Computed values

Task: estimate the PET-OMat-S (machine-learned potential) result for CdSrBa2Te4 (Imma) (Imma order with 62% unlike pairs).
Answer: G_VRH 12.12 GPa, Hill-averaged Young's modulus 32.05 GPa, highest Γ-point phonon frequency of the simulation cell 130.3 1/cm, configurational energy (P2/m ordering taken as zero) 10.69 meV atom⁻¹, isotropic Poisson ratio (VRH) 0.323 and longitudinal acoustic velocity (polycrystalline average) 2.977 km/s

Q: What does MACE-MPA-0 (machine-learned potential) give for Co4Ta (I4/m) (remark: doubtful: it relaxed to a cell whose proportions differ from the given one's by over 8%)?
A: The G_VRH is 91.49 GPa, the Hill-averaged Young's modulus is 240.0 GPa, the elastic stiffness constant C11 is 329.7 GPa, the elastic stiffness constant C12 is 151.1 GPa, the elastic stiffness constant C13 is 175.5 GPa and the elastic stiffness constant C33 is 256.5 GPa.

Task: estimate the DFT (r2SCAN) result for LuOF (R-3m).
Answer: G_VRH 72.35 GPa, Hill-averaged Young's modulus 188.6 GPa, elastic stiffness constant C11 263.0 GPa, elastic stiffness constant C12 116.5 GPa and elastic stiffness constant C13 114.7 GPa

Task: estimate the DFT (r2SCAN) result for SrAgAs (P63/mmc).
Answer: G_VRH 34.73 GPa, Hill-averaged Young's modulus 86.04 GPa, ΔE (vs. P-6m2 phase) -50.89 meV atom⁻¹, isotropic Poisson ratio (VRH) 0.239, longitudinal acoustic velocity (polycrystalline average) 4.104 km/s and transverse elastic wave velocity in the polycrystal 2.404 km/s

Q: What does PET-OMAD-S (machine-learned potential) give for Sc2SbTe (Pmmn) (on the lattice of Sc2SbSe)?
A: The G_VRH is 45.53 GPa, the Hill-averaged Young's modulus is 118.8 GPa, the isotropic Poisson ratio (VRH) is 0.305, the longitudinal acoustic velocity (polycrystalline average) is 5.098 km/s, the transverse elastic wave velocity in the polycrystal is 2.701 km/s and the θ_D from the mean sound velocity is 318.0 K.

Task: estimate the SevenNet-0 (machine-learned potential) result for Ni3CoPd2Ir2Si4 (Amm2).
Answer: G_VRH 33.07 GPa, Hill-averaged Young's modulus 94.75 GPa, highest Γ-point phonon frequency of the simulation cell 430.4 1/cm, configurational energy (Fmm2 ordering taken as zero) 0.726 meV atom⁻¹, isotropic Poisson ratio (VRH) 0.432 and longitudinal acoustic velocity (polycrystalline average) 5.175 km/s

Q: What does PET-OMat-S (machine-learned potential) give for Mg3Pt2In2 (R-3m)?
A: The G_VRH is 21.34 GPa, the Hill-averaged Young's modulus is 59.05 GPa, the elastic stiffness constant C11 is 143.6 GPa, the elastic stiffness constant C12 is 110.2 GPa, the elastic stiffness constant C13 is 36.96 GPa and the elastic stiffness constant C33 is 127.9 GPa.

Task: estimate the rev-vdW-DF2 result for BiInCsH (P3m1).
Answer: G_VRH 11.01 GPa, Hill-averaged Young's modulus 27.78 GPa, elastic stiffness constant C11 46.30 GPa, elastic stiffness constant C12 16.41 GPa, elastic stiffness constant C13 11.09 GPa and elastic stiffness constant C33 20.92 GPa

Task: estimate the MACE-MPA-0 (machine-learned potential) result for Ni7ZnAg2Ca2 (Pm).
Answer: G_VRH 48.02 GPa, Hill-averaged Young's modulus 123.6 GPa, isotropic Poisson ratio (VRH) 0.287, longitudinal acoustic velocity (polycrystalline average) 4.691 km/s, transverse elastic wave velocity in the polycrystal 2.564 km/s and θ_D from the mean sound velocity 348.1 K

Q: What does PET-OMAD-S (machine-learned potential) give for Al3Ga3P2Sb4 (Cm)?
A: The G_VRH is 29.97 GPa, the Hill-averaged Young's modulus is 76.59 GPa, the isotropic Poisson ratio (VRH) is 0.278, the Vickers hardness (empirical model) is 4.526 GPa, the longitudinal acoustic velocity (polycrystalline average) is 4.638 km/s and the transverse elastic wave velocity in the polycrystal is 2.574 km/s.

Q: What does DFT (r2SCAN) give for Ba3Te2O9 (R-3m)?
A: The G_VRH is 58.66 GPa, the Hill-averaged Young's modulus is 147.6 GPa, the elastic stiffness constant C11 is 207.9 GPa, the elastic stiffness constant C12 is 63.01 GPa and the elastic stiffness constant C13 is 56.08 GPa.

Task: estimate the MACE-MPA-0 (machine-learned potential) result for AgCrNb2 (P4/mmm) (remark: doubtful: the cell is unstable against strain in DFT).
Answer: G_VRH 27.44 GPa, Hill-averaged Young's modulus 76.76 GPa, elastic stiffness constant C11 199.6 GPa, elastic stiffness constant C12 78.04 GPa, elastic stiffness constant C13 102.5 GPa and elastic stiffness constant C33 169.0 GPa